NiIr₄ [I4/m, no. 87] | PET-OMat-S (machine-learned potential) | elastic tensor component C44: 192.6 GPa | isotropic Poisson ratio (VRH): 0.273 | vL (polycrystal): 5.114 km/s | transverse wave speed cT in a polycrystalline solid: 2.859 km/s | ΘD (elastic): 394.5 K
MnBaPF [P4/nmm, no. 129] | PBEsol | magnetic moment per atom: 0.33 μB/atom
Mn4InCo7Si4 [Fd-3m], far pair | LDA | density of electronic states g(E) within roughly 0.4 eV on either side of the Fermi level: 0.656 states/eV per atom | near-EF spin polarization: -22.22 % | total spin magnetic moment of the cell: 40 Bohr magnetons | largest local magnetic moment (spin contribution): 3.035 Bohr magnetons
SrBa₃Se₃Te [Immm, no. 71] | PET-OMAD-S (machine-learned potential) | transverse wave speed cT in a polycrystalline solid: 2.011 km/s | ΘD (elastic): 202.3 K
PdCoLaP₂ [P4/nmm, no. 129] | PET-OMat-S (machine-learned potential) | shear modulus (VRH average): 66.46 GPa | Young's modulus (Voigt–Reuss–Hill average): 171.2 GPa | elastic tensor component C11: 211.5 GPa | elastic tensor component C12: 88.82 GPa | elastic tensor component C13: 96.52 GPa | elastic tensor component C33: 223.3 GPa
V3Mo [Fm-3m] | r2SCAN | V/N: 13.8 Å3/atom
NbHfCS [P-6m2, no. 187], point defect Ti_Nb, on 1 of 8 sublattice sites | PBEsol | density of electronic states g(E) within roughly 0.4 eV on either side of the Fermi level: 0.341 states/eV per atom
Ag₂CaLi₂As₂ [R-3m, no. 166], neutral point defect Vac_Ag, 28-atom supercell, referenced to the pure elements | HSE06 (remark: doubtful: it includes the strain energy of another functional's geometry) | E_form: 0.52 eV
PdMoHf₂ [Fm-3m, no. 225], neutral point defect Pd_Mo, 32-atom supercell, referenced to the pure elements | HSE06 (remark: doubtful: it includes the strain energy of another functional's geometry) | E_form: -1.19 eV
ZnNiIrSr, (11-20)-oriented film, ≈8 Å thick, Ir → Ru substitution at the outermost Ir sites | PBEsol | computed band gap Eg: 0.00 eV
SnNiRhLaSb [P4/nmm, no. 129] | SevenNet-l3i5 (machine-learned potential) | shear modulus (VRH average): 29.31 GPa | Young's modulus (Voigt–Reuss–Hill average): 80.63 GPa | elastic tensor component C11: 147.4 GPa | elastic tensor component C12: 75.31 GPa | elastic tensor component C13: 96.42 GPa | elastic tensor component C33: 140.5 GPa
RhPd₃Y₂Ge₄ [C222, no. 21], point defect Au_Pd (4-fold site), on 1 of 9 sublattice sites | SCAN+rVV10 | density of electronic states g(E) within roughly 0.4 eV on either side of the Fermi level: 0.471 states/eV per atom
Al₃W [Pmm2, no. 25], neutral point defect Vac_Al (site 3 of 3), supercell of 32 atoms, under aluminum-rich conditions | PBEsol | E_form: 2.04 eV
GaZnMn₄C₂(11-20) surface [P-6m2, no. 187], 5.7 Å thick film | HSE06 | magnetic moment per atom: 1.53 μB/atom
PdRuLaSi₂(100) surface [I-4m2, no. 119], 8.2 Å thick film | r²SCAN+SOC (remark: doubtful) | density of electronic states g(E) within roughly 0.2 eV on either side of the Fermi level: 0.509 states/eV per atom
AuRu₄Sc₅(110) surface [P4/mmm, no. 123], 4.5 Å thick film | HSE06 | E_vac − EF: 3.31 eV